DFT results

- Mo_5 cluster adsorbed on Pt(111): r2SCAN+rVV10 (remark: this method missed its lab check; reactions weren't searched for, so a lower one may exist) ΔE (surface-bond-breaking vs lowest-energy intact configuration) -1.00 eV
- thermal ALD of TiSi2 on Si-terminated C54-TiSi2(111) from Ti(CH3)2Cp2, then SiH2I2, doses: 10 Pa for 2 s then 100 Pa for 10 s, with 5 s purges: a mean-field microkinetic model on optB88-vdW//rev-vdW-DF2 (worse than guessing on published processes) (remark: this model missed its lab check; the model has no sink for the precursor's carbon, so any that stays limits growth; saturation is unsure, as dense layers rebuild the surface; no growth of TiSi2, with solid SiC favoured; that may be false, as this functional puts deposition too far uphill) net growth per cycle (GPC) of Si at 100 °C 0.00 atoms/nm², net growth per cycle (GPC) of Ti at 100 °C 0.00 atoms/nm²
- dried non-crystalline SiO2 with strained, surface-exposed Si and free OH at an areal density of 1.4 nm⁻², surface O atom (bonded to H and Si, and to Hf of the adsorbate; 0.2 Å above the adsorbate-free surface's top heavy atom) beside reacted HfF4 (split into F2Hf (on O) and 2 × F (on Si)), adsorbed at an areal density of 0.69/nm²: r2SCAN+rVV10 (remark: one small patch, and a learned potential made the glass; the surface is metastable, as it has a lower form; other products may be lower) interatomic distance between bonded O and H atoms 0.96 Å, interatomic distance between bonded O and Si atoms 1.66 Å, O–Hf bond length to the adsorbate 2.44 Å
- H-passivated Si(001)-(2×1), reaction H* + H* → H2(g) (recombinative desorption) at facing atoms of two dimer rows (Ge-H and Ge-H), surface cell area 2.36 nm²: RPBE//r2SCAN+rVV10 (remark: not checked against measurements) energy of reaction to the separated products 1.47 eV
- amorphous InGaZnO4 (cooled at 270 K/ps), In atom (bonded to 5 O at 2.06 to 2.29 Å), defect-free, quenched sample 8: HSE06 on r2SCAN geometries (remark: such values missed their lab check, which had only other elements; a learned potential made the glass) C_Q(¹¹⁵In) 207 MHz
- electron-induced dipolar dissociation of gaseous NiPr into H⁻ and rearranged (CH3)2CN⁺, parent molecule: isopropylnitrene: ωB97M-V//ωB97X-D3(BJ) (remark: not checked against measurements) thermochemical threshold at 0 K 6.59 eV
- polar orthorhombic (Pca21) HfO2 with Gd on 6.25% of the cation sites, Ce on 3.12% of the cation sites and compensating vacancies on 1.56% of the O sites, stress-free, one quasi-random Hf29Gd2CeO63 cell: r2SCAN+rVV10 (remark: not checked against measurements) average ion-clamped dielectric constant ε∞ 4.77
- (0001) surface of AlN with three fluorine atoms for every four outermost aluminum atoms, surface Al atom (bonded to F and 3 N; 1.7 Å below the adsorbate-free surface's top heavy atom; one of 3 alike) beside reacted AlCl3 (split into AlCl2 (on Al and F) and Cl (on Al)), adsorbed at an areal density of 1.00/nm²: PBEsol ΔSCF on r2SCAN+rVV10 geometries (remark: its lab check passed, but had no case like this; the slab has an unscreened polarization field; the slab's own field lowers the top's lines by roughly 0.55 eV against the substrate's; its calibration, in a metal, may not carry over; other products may be lower) Al 2p3/2 binding energy (referenced to the vacuum level of the adsorbate-free surface, calibrated to one measured line) 79.51 eV